Computed values

formula, space group, system, method, remark, result
4H-silicon carbide, -, "point defect Hg_Si, 4H polytype, charge +1, spin 3/2, on the hexagonal site of Si, about C3v symmetry, nucleus: Si with 4 C at 1.86 to 1.89 Å, 1.86 Å from the atom with the most spin, mean of 6 alike", r2SCAN on HSE06 geometries, -, net spin on the atom (in its Voronoi cell) 0.008 electrons
lone oxygen adatom on otherwise adsorbate-free β-Mo2N(001), -, -, rev-vdW-DF2, the same calculation in r2SCAN+rVV10 missed its lab check on barriers, hopping diffusion barrier in the easiest direction 0.388 eV; hopping diffusion barrier in the second easiest direction 0.519 eV
CdTe (cadmium telluride), -, "Cl_Te-Ag_Cd, charge 0, C3v symmetry, atom: the defect's Cl, with 3 Cd as neighbours", r2SCAN meta-GGA, -, "single-atom (Einstein) wavenumber (stiffest axis, with all other atoms held) 135 cm-1; single-atom (Einstein) wavenumber (middle axis, with all other atoms held) 133 cm-1; single-atom (Einstein) wavenumber (softest axis, with all other atoms held) 93 cm-1; single-atom (Einstein) wavenumber (stiffest axis, with all other atoms held, 64-site cell, one k-point) 136 cm-1"
O vacancy with 2 N in place of 2 O beside it near the interface of monoclinic HfO2(001) on amorphous SiO2, -, 0.2 Å into the monoclinic HfO2 from interface 1, HISS, one site in one model; involves a charge at which two N have bonded as N2 or its anion; the defect moves or rebonds away from this site; includes a wider rearrangement of the stack; its depth differs with its charge; the same calculation in HSE06 missed its lab check, transition level above valence band of monoclinic HfO2 (+6/+2) 2.86 eV
C on N's site with added H near the interface of Al2O3 on GaN(0001), -, "1.5 Å into the GaN from interface 1, the Ga face, (0001), of GaN against Al2O3", HSE06 hybrid DFT, one site in one model; its depth differs with its charge, "net spin moment (charge state +3) 1 μB; largest Hirshfeld spin of one atom, on C (charge state +3) 0.47 μB"
a-InGaO (In:Ga = 1:5), -, O atom (of those within 4 Å) whose 1s level changes most at an O vacancy (charge 0), LAK ΔSCF on r2SCAN geometries, not checked against measurements; a learned potential made the glass; some sites include a lasting rearrangement of the glass, "core-level O 1s binding-energy shift (relative to its element's mean in the defect-free film, mean over the 11 sites where it's bonded to 1 In and 2 Ga) -0.23 eV"
amorphous 5:1:3 indium-gallium-zinc oxide, -, "O atom (bonded to 4 In; 3.38 Å from the defect) at an O vacancy with one H 3.8 Å away (charge -1; as H on metal; the missing O was bonded to 1 Ga and 2 Zn; the metals nearest to the vacant site are In at 1.6 Å, In at 1.8 Å, Zn at 1.9 Å, Zn at 3.5 Å and In at 3.6 Å)", r2SCAN meta-GGA, "such values missed their lab check; a learned potential made the glass; it may ionize in a larger cell; metals trap two of the electrons, and in HSE06 such forms are almost never as stable as charge +1", quadrupole coupling C_Q of ¹⁷O 1.47 MHz; field-gradient asymmetry η 0.45
pristine Ni(111), -, "ordered monolayer of the thiol C10H5F17S (R-SH → RS* + ½ H2, R = 1H,1H,2H,2H-perfluorodecyl), 2.4 molecules per nm², 1 per cell", BEEF-vdW on rev-vdW-DF2 geometries, this kind of calculation missed its lab check; such changes were mostly too negative, change in work function on coating -0.18 eV
monoclinic zirconia, -, "point defect Cl_O, charge -1, at a 3-fold site of O, C1 symmetry, atom: the defect's Cl, with 3 Zr and 8 O as neighbours", r2SCAN meta-GGA, -, "on-site force constant (stiffest axis, with all other atoms held) 23.6 eV/Å²; on-site force constant (middle axis, with all other atoms held) 9.47 eV/Å²; on-site force constant (softest axis, with all other atoms held) 4.46 eV/Å²"
cristobalite-like germanium diselenide, I-42d, "point defect Fe_i, in the growth that favours it most, with chemical potentials relative to the elements of -0.36 eV for Fe", r2SCAN+rVV10 with HSE06 band edges, a lower state may be missing; not checked against measurements, formation energy with Fermi level in mid gap 1.04 eV
amorphous In-Ga-Zn oxide (In:Ga:Zn = 2:3:1), -, "Ga atom (bonded to 4 O; to 5 O without the defect; 2.40 Å from the defect) at an O vacancy (charge 0; the missing O was bonded to 1 In and 2 Ga; nearest metals In at 1.3 Å, Ga at 1.8 Å, Ga at 2.4 Å, In at 3.3 Å and Zn at 3.5 Å)", r2SCAN meta-GGA, not checked against measurements; a learned potential made the glass; with the core hole its sign may differ, initial-state Ga 1s binding-energy shift (relative to its element's mean in the defect-free film) -0.01 eV; initial-state Ga 1s binding-energy shift (relative to the same atom without the defect) 0.36 eV
3C-SiC (F-43m) with S on 6.25% of the Si sites (3.0×10²¹ cm⁻³), -, "periodic array of neutral dopants, at the undoped r2SCAN lattice, site symmetry 3m, no spin-orbit coupling", r2SCAN meta-GGA, "not checked against measurements; another form is close in energy, and other methods may prefer it", computed mean energy of the impurity band in the gap (above the valence band edge) 1.33 eV; computed bottom of the impurity band in the gap (above the valence band edge) 0.93 eV; computed top of the impurity band in the gap (above the valence band edge) 1.49 eV; filling of the impurity band in the gap 100 %; share on S of the impurity band in the gap 24 %; share on S's neighbors of the impurity band in the gap 39 %